| Formula | System | Theory | Remark | Result |
|---|---|---|---|---|
| Si–Ge bond oxidation in SiHF$_2$-GeH$_3$ (SiGe cluster model) by aqueous H$_2$O$_2$ | microsolvated by 3 additional H2O, c(etchant) = 1 mol/L, oxidation in multiple steps | LC-ωPBE-D3(BJ)/SMD//B3LYP-D4 | this method missed its lab check; ωB97M-V's barriers for Ge and SiGe are far above those from measured etch rates | Gibbs energy barrier at 25 °C (largest rise from the reactants or any minimum reached first) 78.1 kJ/mol; log10 of the Eyring rate per bond in s⁻¹ (25 °C, 1 mol/L of etchant) -0.9 |
| Ga–As hydrolysis (cluster: Ga(OH)$_2$(H$_2$O)-AsH$_2$, model for: GaAs, reagent and solvent: water) | hydrolytic cleavage in neat water with 3 additional explicit waters | PBE0-D3(BJ)/SMD//B3LYP-D4 | this method missed its lab check; includes the metal's uptake of water; the metal may hold too few waters | Gibbs energy of the reactant complex relative to the separated reactants (25 °C) -7.7 kJ/mol; Gibbs energy of the first transition state relative to the separated reactants (H transfer, 25 °C) 57.2 kJ/mol; Gibbs energy of the intermediate relative to the separated reactants (with the bond whole and no new group other than water on the metal, 25 °C) 26.6 kJ/mol; Gibbs energy of the product complex relative to the separated reactants (25 °C) 1.7 kJ/mol |
| the reaction Ru(CO)2* → Ru(CO)* + CO* on Ru(0001) precovered with 7.9 CO per nm² | 1.02 nm² cell | RPBE//rev-vdW-DF2 | the barrier may be too high, as the path starts above the reactants' lowest state | energy of the transition state less that on the clean surface, both relative to the gas 2.50 eV |
| ZrO$_2$ (polar orthorhombic, No. 29) doped with Al and V on 9.38% and 9.38% of the cation sites respectively | unstressed, disorder represented by a single Zr$_{26}$Al$_3$V$_3$O$_{64}$ quasirandom cell | r²SCAN | the polar phase is strongly distorted; linear only in small fields | mean static permittivity (at fixed strain) 36.3; static permittivity along the long axis a (at fixed strain) 22.2; static permittivity along b (at fixed strain) 39.0; static permittivity along the polar axis c (at fixed strain) 47.8 |
| N$_2$/Rh(111), clean surface | not dissociated, surface concentration 1.01E14 cm-2 | r2SCAN+rVV10 | - | shortest bond from adsorbate N to surface Rh 1.92 Å; largest change in N-N bond length on adsorption 0.017 Å |
| regular O atom near the interface of amorphous Al$_2$O$_3$ on cubic bixbyite (Ia3̄) In$_2$O$_3$(001) | 5.1 Å into the amorphous Al2O3 from interface 2, total charge +1, reaction: O-H → H on another O, sought towards the channel's middle | HISS | one path at one site in one model; the reactants have a lower arrangement; not checked against measurements | forward barrier 0.51 eV; reaction energy (final less initial state) 0.09 eV |
| H-covered In0.5Ga0.5P(001)-2×2 | band of the antisymmetric P-H stretch of PH2 bonded to P (one mode per cell) at the reacting site after the step PH3(g) + H* → PH2* + H2(g) (at a surface P atom; with one H on each dimer), supercell cross-section 1.3 nm² | PBEsol | the product may have lower forms | mean length of the stretching bonds 1.435 Å |
| (2×1)-reconstructed Si(100) surface with each dimer atom capped by one H | S atom (in F2S; bonded to 2 F, and to 2 Si of the surface) of reacted SF4 (split into F2S (on Si) and 2 × F (on Si)), θ = 0.85 nm⁻² | HSE06 ΔSCF on r2SCAN+rVV10 geometries | not checked against measurements; other products may be lower; less sure, as electrons probably drifted into a level that the hole pulls down | core-level S 2p3/2 binding-energy shift (relative to S bonded to 4 F in gaseous SF4) -8.56 eV |